Crystal  Space group  Theory  Result
rhombohedral Be6CdH12  R-3  r2SCAN+rVV10  electron band mass 0.59 m_e
ZnScInSnO6  R3  r²SCAN  average volume per atom 12 A^3/atom
ZnBeS2  Cm  r²SCAN  calculated smallest direct band-gap energy Eg,dir 3.82 eV
tetragonal Sc5SiSe4  I4/m  r2SCAN+rVV10  Wulff shape elongation 1; flatness of the crystal's equilibrium form 1; mean specific surface energy of the Wulff polyhedron 0.80 J/m²; formation energy of a 5 nm nanoparticle -1.548 eV atom⁻¹; sphericity of the Wulff shape 0.84